formula & symmetry & theory & lattice parameter along the a axis [Å] & unit-cell parameter b [Å] & lattice constant c [Å] & density [g/cm^3] & average nearest-neighbor distance [Å] & lattice parameter β (conventional cell) [degrees] \\
\hline
SnZnS2 & Cm & PBE+D3(BJ) & 11.03 & 3.852 & 4.221 & 4.895 & 2.408 & 110.1 \\